gaseous ZnMe2, name: dimethylzinc | ωB97M-V//ωB97X-D3(BJ) | vertical ionization potential 9.50 eV
gaseous RuCl(NH2), name: amidochlororuthenium | PBE0-D3(BJ)//ωB97X-D3(BJ) (remark: not checked against measurements) | vertical ionization potential 8.70 eV | IP_ad 8.39 eV | electron affinity (vertical) 1.64 eV | adiabatic electron affinity (EA_a) 1.71 eV
gaseous InH(OtBu), name: (tert-butoxo)hydridoindium | B2GP-PLYP-D3(BJ)//ωB97X-D3(BJ) (remark: not checked against measurements) | vertical ionization potential 7.57 eV | IP_ad 6.63 eV | electron affinity (vertical) 1.31 eV | adiabatic electron affinity (EA_a) 1.82 eV | first VDE of the corresponding monoanion 2.21 eV
gaseous PH3, name: phosphine | CCSD(T)//ωB97X-D3(BJ) | vertical ionization potential 10.56 eV
gaseous InMe3(thf), name: trimethyl(tetrahydrofuran)indium | PBE0-D3(BJ)//ωB97X-D3(BJ) (remark: not checked against measurements) | vertical ionization potential 8.17 eV | IP_ad 7.13 eV
gaseous InCl2(NH3), name: amminedichloroindium | PBE0-D3(BJ)//ωB97X-D3(BJ) (remark: not checked against measurements) | vertical ionization potential 8.09 eV | IP_ad 6.99 eV | electron affinity (vertical) 1.82 eV | adiabatic electron affinity (EA_a) 2.62 eV | first VDE of the corresponding monoanion 3.35 eV
gaseous NCO, name: the neutral radical of the isocyanato ligand | CCSD(T)//ωB97X-D3(BJ) (remark: not checked against measurements) | vertical ionization potential 12.04 eV | electron affinity (vertical) 3.45 eV | first VDE of the corresponding monoanion 3.73 eV
gaseous ScH(NHMe)2, name: hydridobis(methylamido)scandium | ωB97M-V//ωB97X-D3(BJ) (remark: not checked against measurements) | vertical ionization potential 8.57 eV | first adiabatic ionization energy (cation relaxes to a rearranged structure) 6.56 eV | adiabatic electron affinity (EA_a) 0.15 eV | first VDE of the corresponding monoanion 0.46 eV
gaseous HSCH2CH2SH, name: 1,2-ethanedithiol | B2GP-PLYP-D3(BJ)//ωB97X-D3(BJ) | vertical ionization potential 9.15 eV | IP_ad 8.48 eV
gaseous Ti(NH2)2, name: diamidotitanium | CCSD(T)//ωB97X-D3(BJ) (remark: not checked against measurements) | vertical ionization potential 6.50 eV | IP_ad 6.39 eV
gaseous LaCl2, name: lanthanum dichloride | CCSD(T)//ωB97X-D3(BJ) | vertical ionization potential 6.03 eV
gaseous CdBr2, name: cadmium dibromide | ωB97M-V//ωB97X-D3(BJ) | vertical ionization potential 10.60 eV
gaseous WOBr3, name: tribromooxotungsten | PBE0-D3(BJ)//ωB97X-D3(BJ) (remark: not checked against measurements) | vertical ionization potential 8.08 eV | IP_ad 7.74 eV | electron affinity (vertical) 2.18 eV | adiabatic electron affinity (EA_a) 2.49 eV | first VDE of the corresponding monoanion 2.76 eV
gaseous LaCl2(NMe2), name: dichloro(dimethylamido)lanthanum | PBE0-D3(BJ)//ωB97X-D3(BJ) (remark: not checked against measurements) | vertical ionization potential 8.27 eV | IP_ad 7.50 eV | electron affinity (vertical) 0.90 eV | adiabatic electron affinity (EA_a) 0.98 eV | first VDE of the corresponding monoanion 1.11 eV
gaseous Rh(C5Me5), name: (pentamethylcyclopentadienyl)rhodium | PBE0-D3(BJ)//ωB97X-D3(BJ) (remark: not checked against measurements) | vertical ionization potential 5.70 eV | IP_ad 5.51 eV | electron affinity (vertical) 0.56 eV | adiabatic electron affinity (EA_a) 0.60 eV | first VDE of the corresponding monoanion 0.62 eV
gaseous MoI4, name: molybdenum tetraiodide | PBE0-D3(BJ)//ωB97X-D3(BJ) (remark: not checked against measurements) | vertical ionization potential 7.87 eV | IP_ad 7.92 eV | adiabatic electron affinity (EA_a) 2.98 eV
gaseous MgF, name: magnesium monofluoride | CCSD(T)//ωB97X-D3(BJ) (remark: not checked against measurements) | vertical ionization potential 7.86 eV | IP_ad 7.80 eV | electron affinity (vertical) 1.35 eV | adiabatic electron affinity (EA_a) 1.37 eV | first VDE of the corresponding monoanion 1.43 eV
gaseous AsH(vinyl), name: hydrido(vinyl)arsenic | r2SCAN-D4//ωB97X-D3(BJ) (remark: not checked against measurements) | vertical ionization potential 8.31 eV | IP_ad 8.29 eV | electron affinity (vertical) 1.13 eV | adiabatic electron affinity (EA_a) 1.23 eV | first VDE of the corresponding monoanion 1.23 eV
gaseous Cu(PH3), name: (phosphine)copper | CCSD(T)//ωB97X-D3(BJ) (remark: not checked against measurements) | vertical ionization potential 5.87 eV | IP_ad 5.79 eV | electron affinity (vertical) 0.51 eV | AEA (anion consists of loosely bound fragments) 0.94 eV | E(neutral) − E(anion) at the optimised anion geometry (weakly bound fragments) 1.37 eV
gaseous IrI(CO)2, name: dicarbonyliodoiridium | PBE0-D3(BJ)//ωB97X-D3(BJ) (remark: not checked against measurements) | vertical ionization potential 9.17 eV | IP_ad 8.92 eV | adiabatic electron affinity (EA_a) 2.25 eV
gaseous InMe(SiMe3), name: methyl(trimethylsilyl)indium | PBE0-D3(BJ)//ωB97X-D3(BJ) (remark: not checked against measurements) | vertical ionization potential 6.22 eV | IP_ad 5.35 eV | electron affinity (vertical) 0.64 eV | adiabatic electron affinity (EA_a) 1.21 eV | first VDE of the corresponding monoanion 1.56 eV
gaseous ReF4, name: rhenium tetrafluoride | r2SCAN-D4//ωB97X-D3(BJ) (remark: not checked against measurements) | vertical ionization potential 10.49 eV | IP_ad 9.56 eV | electron affinity (vertical) 2.73 eV
gaseous B(CH2Ph)Cl2, name: (benzyl)dichloroborane | B2GP-PLYP-D3(BJ)//ωB97X-D3(BJ) | vertical ionization potential 8.96 eV | IP_ad 8.71 eV
gaseous TiH2, name: titanium dihydride | ωB97M-V//ωB97X-D3(BJ) (remark: not checked against measurements) | vertical ionization potential 7.67 eV | first adiabatic ionization energy (cation relaxes to a rearranged structure) 6.90 eV